VTaO4 (Cmmm), (100) surface, 13.1 Å film by PBE (remark: doubtful: it includes the strain energy of another functional's geometry) → surface energy 0.9 J/m2
CsInI2 (P-3m1), (10-10) surface, 4.5 Å film by r2SCAN (remark: doubtful: it includes the strain energy of another functional's geometry) → surface energy 0.1 J/m2
Cd5S3Se2 (I-4m2), (100) surface, 8.4 Å film by LDA (remark: doubtful: it includes the strain energy of another functional's geometry) → surface energy 0.5 J/m2
TiNbC2 (P4/mmm), (110) surface, 4.4 Å film by PET-OMAD-S (machine-learned potential) → surface energy 1.8 J/m2
MgZnSe2 (R3m), (11-20) surface, 4.1 Å film by PET-OMAD-S+D3(BJ) (machine-learned potential) → surface energy 0.6 J/m2
LaSi2NbO8 (I-4m2), (100) surface, 10.3 Å film by PBEsol → surface energy 0.4 J/m2
CsCl-type MgAu, (110) surface, 11.5 Å film by PBE (remark: doubtful: it includes the strain energy of another functional's geometry) → surface energy 0.8 J/m2
MgAl4 (R-3m), (10-11) surface, 10.1 Å film by PET-MAD-S 1.6 (machine-learned potential) → surface energy 0.9 J/m2
Ga2AsSb (P3m1), (11-20) surface, 8.3 Å film by PET-OMAD-S (machine-learned potential) → surface energy 0.5 J/m2
NiAs-type magnesium telluride (P6_3/mmc), (10-10) surface, 10.9 Å film by PBE+D4 → surface energy 0.6 J/m2
CoAgCu (P3m1), (11-20) surface, 6.6 Å film by r2SCAN (remark: not the ground state; doubtful: it includes the strain energy of another functional's geometry) → surface energy 1.3 J/m2
IrCoNiSi6 (I4mm), (100) surface, 7.7 Å film by SevenNet-l3i5 (machine-learned potential) → surface energy 1.3 J/m2
SnSiO4 (Pmn2_1), (100) surface, 7.4 Å film by PBE (remark: doubtful: it includes the strain energy of another functional's geometry) → surface energy 1.5 J/m2
α-lanthanum dicarbide, (001) surface, 13.1 Å film by LDA (remark: doubtful: it includes the strain energy of another functional's geometry) → surface energy 1.1 J/m2
Fe4Ni (I4/m), (110) surface, 13.5 Å film by PET-OMat-S (machine-learned potential) → surface energy 2.5 J/m2
TiPdGe (P-62m), (10-10) surface, 18.9 Å film by optB88-vdW (remark: doubtful: it includes the strain energy of another functional's geometry) → surface energy 1.6 J/m2
lithium gallium sulfide (LiGaS2) (R3m), (11-20) surface, 9.0 Å film by r2SCAN (remark: doubtful: it includes the strain energy of another functional's geometry) → surface energy 0.3 J/m2
InGaAs2 (P3m1), (11-20) surface, 4.1 Å film by PET-OMat-S+D3(BJ) (machine-learned potential) → surface energy 0.6 J/m2
antifluorite sodium telluride, (110) surface, 10.2 Å film by PBEsol → surface energy 0.3 J/m2
FeCoB2 (Pmc2_1), (010) surface, 7.9 Å film by PET-OMat-S (machine-learned potential) → surface energy 2.9 J/m2
Mg2CdO3 (Immm), (010) surface, 6.7 Å film by MACE-MPA-0 (machine-learned potential) → surface energy 0.6 J/m2
zinc-blende GaP (F-43m), (110) surface, 5.8 Å film by LDA → surface energy 1.1 J/m2; vs experimental value: surface energy 1.9 J/m² (zinc-blende, (110) face)
SrCu4As2 (R-3m), (10-10) surface, 3.6 Å film by LDA (remark: doubtful: it includes the strain energy of another functional's geometry) → surface energy 1.4 J/m2
B3 zinc(II) oxide, (110) surface, 6.4 Å film by LDA (remark: doubtful: it includes the strain energy of another functional's geometry) → surface energy 1.2 J/m2